DFT results

Calculations on the etch step (*N)SnF3 + HCl(g) → *NH + SnClF3(g) (HCl breaking the last Sn-N back bond; once the site has reacted with 2 HF; Sn in place of the reacting Si atom; the site also has a dative bond to *NH; the site also has a dative bond to *NH2) on NH2/NH-terminated β-Si3N4(0001) (6.0 NH2/nm², 6.0 NH/nm²) (computational cell spanning 1.50 nm² in the surface plane) with r2SCAN+rVV10 (remark: this method missed its lab check on barriers; a higher saddle may lie on the way; the saddle covers only a later part of the step) yield an activation barrier (from the adsorbed state) of 0.77 eV, a transition-state energy (relative to the separated reactants) of 0.19 eV and an overall barrier (largest rise from any state to a later one, desorption included) of 2.11 eV.

Calculations on SiHCl3 + CH3CH(CH3)OH → SiCl3OCH(CH3)2 + H2 (gas-phase protonolysis) with PBE0-D3(BJ)//ωB97X-D3(BJ) (remark: the same calculation in ωB97M-V missed its lab check on activation energies) yield an activation enthalpy at 298 K (from separated reactants, singlet path) of 98.7 kJ/mol.

Calculations on incorporated water (one molecule, as H2O or two hydroxyls) in amorphous In-Ga-Zn-O with [In]:[Ga]:[Zn] = 10:1:1 (mean over sites beside voids, Fermi level at the conduction band minimum, against water vapour) with r2SCAN (remark: a learned potential made the glass; not checked against measurements, and a related check on crystals missed; without dispersion) yield a formation energy (charge 0, as two hydroxyls) of -1.53 eV and a formation energy (charge 0, as a whole molecule) of -0.77 eV.

Calculations on interstitial N in β-Ga2O3 (C2/m) (charge +1, spin 1, about Cs symmetry, nucleus: O with 3 Ga at 1.84 to 1.94 Å, 3.4 Å from the atom with the most spin, mean of 2 alike) with r2SCAN on HSE06 geometries (remark: in a test radical the isotropic part was over 25% off the all-electron value) yield an isotropic ¹⁷O hyperfine coupling a of -4.87 MHz and an axial ¹⁷O hyperfine coupling b (A∥ = a + 2b) of -1.74 MHz.

Calculations on SiCl2I2* → SiClI2* + Cl* on the Si-terminated tetragonal MoSi2(112) surface with harmonic transition-state theory on r2SCAN+rVV10//rev-vdW-DF2 (remark: the same calculation in rev-vdW-DF2 missed its lab check on barriers; the path may rise further; the barrier may be far too high, as the path may not begin at the reactant's lowest pose; only an estimate, as no saddle converged) yield a log10 of the backward rate constant in s⁻¹ (300 °C, per site at unit coverages) of -3.7 and a log10 of the reaction probability per collision from the gas (300 °C) of -1.1.

With rev-vdW-DF2, we obtain for CH3C(C)CH adsorbed on the Ir(111) surface (remark: this method missed its lab check) a formation energy (against CH4(g) and H2(g)) of 3.22 eV.

Calculations on Al(C2H5)Br2(ads) → Al(C2H5)Br(ads) + Br(ads) on Al-terminated Al3Ti(110) with harmonic transition-state theory on RPBE//rev-vdW-DF2 yield a log10 of the forward rate constant in s⁻¹ (200 °C) of 11.6, a log10 of the forward rate constant in s⁻¹ (300 °C) of 11.7, a log10 of the forward rate constant in s⁻¹ (400 °C) of 11.8, a log10 of the backward rate constant in s⁻¹ (300 °C, per site at unit coverages) of 11.3 and a log10 of the reaction probability per collision from the gas (300 °C) of 0.0.

Calculations on an O atom (bonded to 1 Ga and 3 Zn; 2.78 Å from the defect) at an O vacancy (charge 0; the missing O was bonded to 2 In and 1 Ga; nearest metals In at 1.5 Å, Ga at 1.7 Å, In at 2.5 Å, Zn at 3.2 Å and In at 3.5 Å) in low-density a-InGaZnO4 model with ρ = 5.53 g·cm⁻³ with r2SCAN (remark: such values missed their lab check; a learned potential made the glass) yield a quadrupole coupling C_Q of ¹⁷O of -2.26 MHz and a field-gradient asymmetry η of 0.14.

Calculations on single Zn atom on freestanding monolayer 1H-MoSe2 with one Mo and its six coordinating Se atoms removed with RPBE on r2SCAN+rVV10 geometries (remark: the same calculation in r2SCAN+rVV10 missed its lab check; the empty opening is metastable) yield a binding energy (at its deepest site, against the free atom, positive if bound) of 2.63 eV and an energy relative to an adatom on the pristine sheet (at its deepest site) of -2.77 eV.

With HSE06-D3(BJ)//r2SCAN+rVV10, we obtain for the reaction Zn* + 2 HCl(g) + 2 N2H4(g) → Zn vacancy holding 2 H + ZnCl2(N2H4)2(g) at a top Zn atom (originally bonded to 3 O) on bare wurtzite ZnO(10-10) (1.34 nm² cell) (remark: not checked against measurements; the last uptake includes an O atom's return to its site) an overall reaction energy per atom removed of -3.17 eV.

Calculations on substitutional Sc on the Al sublattice paired with a single Al vacancy in Al2Sc (Fd-3m) with PBEsol (remark: not checked against measurements) yield a binding energy (positive if they attract) (Al vacancy and Sc on Al's site) of 0.46 eV.

Calculations on the gas-phase reaction TiCp(NMe2)3 + H2O → Ti(NMe2)3(OH) + CpH with ωB97M-V//PBE0-D3(BJ) (remark: not checked against measurements; the barrier from the reactants' complex may be much higher) yield an activation enthalpy at 298 K (one step, from separated reactants) of 89.7 kJ/mol, a Gibbs energy of activation at 298 K and 1 bar (one step, from separated reactants) of 135 kJ/mol, a Gibbs energy of activation at 500 K and 1 bar (one step, from separated reactants) of 166 kJ/mol and a Gibbs energy of activation at 700 K and 1 bar (one step, from separated reactants) of 197 kJ/mol.

With r2SCAN + T-matrix and Boltzmann transport, we obtain for a Co-for-Al substitution in AlN (charge q = 0, 2S = 4, n_def = 1×10²⁰ cm⁻³) (remark: this method missed its lab check; leaves out scattering by the defect's spin or reorientation) a mean phonon-defect scattering rate from the mass change alone (2 THz) of 0.18 ns⁻¹, a mean phonon-defect scattering rate from the mass change alone (3 THz) of 1.1 ns⁻¹, a mean phonon-defect scattering rate from the mass change alone (4 THz) of 4.8 ns⁻¹, a mean phonon-defect scattering rate from the mass change alone (6 THz) of 72 ns⁻¹, a mean phonon-defect scattering rate from the mass change alone (8 THz) of 55 ns⁻¹ and a mean phonon-defect scattering rate from the mass change alone (12 THz) of 45 ns⁻¹.

Calculations on a surface Co atom (bonded to 9 Co, and to O of the adsorbate; 0.1 Å above the adsorbate-free surface's top heavy atom; one of 2 alike) beside intact adsorbed acetic acid on clean (0001) surface of cobalt (adsorbed at an areal density of 1.19/nm²) with r2SCAN ΔSCF on r2SCAN+rVV10 geometries (remark: its calibration, in a metal, may not carry over; about the mean of a spin-split line) yield a core-level Co 2p3/2 binding energy (from the Fermi level, calibrated to one measured line) of 778.26 eV.

Calculations on the reaction Cl* + H* → HCl(g) (recombinative desorption) with one atom from each of two neighbouring top atoms that aren't dimerised (SiH-Cl and SiH-H) on otherwise H-covered Si(001)-2×1 under +3.0% in-plane strain (cell cross-section 2.51 nm² parallel to the surface) with transition-state theory on ωB97M-V//r2SCAN+rVV10 (remark: r2SCAN+rVV10 missed its lab check on barriers; a lower path may exist) yield a log10 of the rate constant of crossing the barrier in s⁻¹ (400 °C) of -4.8, a log10 of the rate constant of crossing the barrier in s⁻¹ (600 °C) of -0.8, a log10 of the rate constant of crossing the barrier in s⁻¹ (800 °C) of 1.8 and a log10 of the rate constant of crossing the barrier in s⁻¹ (1000 °C) of 3.6.

With HSE06 on r2SCAN+rVV10 geometries, we obtain for wurtzite AlN doped with 25% Nd on the cation sites (zero stress, one Al36Nd12N48 SQS supercell, coherent switching path through the planar layered-hexagonal structure) (remark: 4f levels left out) a calculated band gap (at the transition state) of 2.36 eV.

Calculations on a Mo vacancy near the interface of h-BN on monolayer MoS2 (z = 3.1 Å into the ML MoS2 from interface 2, site with 6 S nearest neighbours) with r2SCAN+rVV10 (remark: one site in one model; the carrier is trapped on other atoms nearby; not converged with the cell's size; a broken-symmetry spin state; the same calculation in HSE06 missed its lab check) yield an effective correlation energy U (charge +1) of 0.26 eV, an effective correlation energy U (charge 0) of 0.74 eV, an effective correlation energy U (charge -1) of 0.62 eV and an effective correlation energy U (charge -2) of 0.69 eV.

Calculations on a surface Si atom (bonded to 4 O, and to Cl of the adsorbate; 1.5 Å below the adsorbate-free surface's top heavy atom) beside intact adsorbed MoOCl4 on dried a-SiO2 slab with a free OH coverage of 1.4 nm⁻² and strained Si exposed at the surface (adsorbed at an areal density of 0.69/nm²) with r2SCAN+rVV10 (remark: one small patch, and a learned potential made the glass; the surface is metastable, as it has a lower form; at best metastable, as a reacted form is lower) yield a shortest bond length Si-O of 1.66 Å, a longest bond length Si-O of 1.90 Å and a bond length Si-Cl (to the adsorbate) of 2.24 Å.

With LAK on r2SCAN geometries, we obtain for an In atom (neighbours O at 2.09, 2.13, 2.14, 2.15 and 2.24 Å; nearest metal Ga at 2.98 Å; 2.21 Å from the defect) at an O vacancy (charge +1; the missing O was bonded to 1 In and 2 Ga; nearest metals Ga at 1.7 Å, Ga at 2.2 Å, In at 2.2 Å, In at 3.2 Å and Ga at 3.2 Å) in amorphous In-Ga oxide (In:Ga = 3:1) (remark: not checked against measurements; a learned potential made the glass; the isotropic part lacks core polarization; this form is never the stable one in HSE06) an isotropic ¹¹⁵In hyperfine coupling of 218 MHz, a principal ¹¹⁵In hyperfine value (smallest in size) of 181 MHz, a principal ¹¹⁵In hyperfine value (middle in size) of 185 MHz and a principal ¹¹⁵In hyperfine value (largest in size) of 288 MHz.

Calculations on Tc on Hf's site in monoclinic HfO2 (P21/c) (net spin 3 μB at charge 0 and 2 μB at charge -1) with r2SCAN yield a mass-weighted displacement ΔQ between the charge states (0/-1) of 1.42 amu^½ Å and a largest displacement of an atom between the charge states (0/-1) of 0.13 Å.

With LDA, we obtain for a perovskite cell of 8 SrTiO3 units with 4 of its strontium atoms replaced by barium (one quasi-random cell, (001) film clamped to the lattice of SrVO3, space group P42mc, pseudocubic axes a ≤ b) (remark: the same calculation in r2SCAN+rVV10 missed its lab check; for one orientation of the dopants; the cell is polar, so this may be a frozen ferroelectric's response; r2SCAN+rVV10 missed a lab check of how strain shifts anatase's soft mode; omits the quantum motion that keeps real SrTiO3 non-polar) a soft-mode frequency along a of 182 cm-1, a soft-mode frequency along b of 182 cm-1, a soft-mode frequency along c of 68 cm-1, a soft-mode share of the ionic permittivity along a of 0.14, a soft-mode share of the ionic permittivity along b of 0.14 and a soft-mode share of the ionic permittivity along c of 0.13.

Calculations on gaseous CFI (name: fluoroiodomethylene) with ωB97X-D3(BJ) yield a C-F distance of 1.289 Å, a C-I distance of 2.137 Å and a F-C-I angle of 107 degrees.

With HSE06 on r2SCAN+rVV10 geometries, we obtain for Pca2₁ Hf0.5Zr0.5O2 with 3.12% Gd on cation sites and 1.56% F on anion sites (no applied stress, Zr16Hf15GdO63F quasirandom supercell (one configuration), homogeneous reversal via polar-spacer layer interchange) (remark: not checked against measurements; may be too low, as this method's own top may lie elsewhere; another path to the same state is lower) a switching barrier of 51.9 meV per formula unit.

Calculations on a P-site vacancy next to a N-for-P substitution in GaP (lowest-energy structure taken separately for each charge) with DD-r2SCAN (remark: not checked against measurements) yield a lowest principal value of the elastic dipole (positive if it expands the crystal) (charge -1, Fermi level at the valence band top) of -29.1 eV, a middle principal value of the elastic dipole (positive if it expands the crystal) (charge -1, Fermi level at the valence band top) of -27.7 eV and a highest principal value of the elastic dipole (positive if it expands the crystal) (charge -1, Fermi level at the valence band top) of -11.7 eV.

With HSE06 on r2SCAN+rVV10 geometries, we obtain for tetragonal (P42/nmc) ZrO2 with Sc on 6.25% of the cation sites and compensating vacancies on 1.56% of the O sites (clamped to the polar phase's (111) plane at +2% biaxial strain, in its own lowest orientation, one quasi-random Zr30Sc2O63 cell) (remark: the same calculation in r2SCAN+rVV10 missed its lab check; the tetragonal cell is distorted, and is tetragonal only on average) an energy relative to the polar Pca21 film of 4.0 meV per formula unit.

With PBEsol, we obtain for polar orthorhombic (Pca21) Hf0.5Zr0.5O2 with Y on 6.25% of the cation sites and Ta on 6.25% of the cation sites (no applied stress, Hf14Zr14Y2Ta2O64 quasirandom supercell (one configuration), homogeneous reversal via polar-spacer layer interchange) (remark: the same calculation in r2SCAN+rVV10 missed its lab check; another path to the same state is lower; real films switch at far lower fields) an intrinsic coercive field from the path's steepest slope (forward) of 14.3 MV/cm and an intrinsic coercive field from the path's steepest slope (backward) of 14.4 MV/cm.

Calculations on the aqueous conversion of [Ga(C4H5NO4)(H2O)3]⁺ (octahedral, singlet, ligand bound by 1 amine N and 2 carboxyl O) to [Ga(C4H6NO4)(OH)(H2O)3]⁺ (octahedral, singlet, ligand bound by 1 amine N and 1 carboxyl O, protonated at carboxyl O) (balanced by liquid water; ligand, in any protonation state: iminodiacetate) with ωB97M-V/SMD//B3LYP-D4 with no outer waters (remark: not checked against measurements) yield a standard Gibbs energy change at 25 °C of 42.7 kJ/mol.

With ωB97M-V//ωB97X-D3(BJ), we obtain for the gas-phase dissociative electron attachment e⁻ + VOCl3 → VOCl2⁻ + Cl (remark: not checked against measurements; unsure, as CCSD(T) disagrees) a thermochemical threshold energy at 0 K of 0.03 eV.

With DD-PBE0, we obtain for N on O's site in amorphous In-Ga-Zn oxide (In:Ga:Zn = 2:1:1) (at an O site originally bonded to Ga at 1.86 Å, Ga at 1.90 Å, In at 2.05 Å, Fermi level at the conduction band minimum, against ½N2 and ½O2) (remark: a learned potential made the glass; not checked against measurements, and a related check on crystals missed; one site in one model) a formation energy (charge +1) of 5.91 eV and a formation energy (charge -1) of 3.78 eV.

Calculations on gaseous SiF(NCO) (name: fluoro(isocyanato)silicon) with ωB97M-V without VV10//ωB97X-D3(BJ) yield a dipole moment of 1.11 D.

Calculations on the gas-phase reaction BMe2(CF3) → BMe(CF3) + Me with a collision-limit estimate on ωB97M-V//PBE0-D3(BJ) (remark: not checked against measurements) yield a log10 of an upper bound on the high-pressure rate constant in s⁻¹ (200 °C) of -32.4, a log10 of an upper bound on the high-pressure rate constant in s⁻¹ (300 °C) of -23.5 and a log10 of an upper bound on the high-pressure rate constant in s⁻¹ (400 °C) of -17.2.

Calculations on the reaction [C4H9S]* + Mo(NtBu)2(NMe2)2 → NMe2* + [C4H9S]Mo(NtBu)2(NMe2) (Mo(NtBu)2(NMe2)2 = bis(tert-butylimido)bis(dimethylamido)molybdenum) at a full inhibitor layer of butanethiol (bound by BuSH → C4H9S* + ½ H2; 5.6 per nm²), less one molecule per cell, on clean TiN(100) (cell footprint 1.78 nm²) with r2SCAN+rVV10 (remark: not checked against measurements; from a constrained structure, not a true saddle; the reference layer relaxed to a lower form) yield a transition-state energy (relative to the separated reactants) of 5.02 eV.